Simulation summary

r2SCAN run on VCoGe [F-43m, cubic] finished: highest phonon frequency ω_max = 378 cm^-1, highest LO phonon frequency at Γ = 378 cm^-1, mean phonon frequency = 241 cm^-1, TD derived from the average phonon frequency = 462 K, max. phononic bandgap width = 0 cm^-1, zero-point vibrational energy (ZPVE) = 44.8 meV atom⁻¹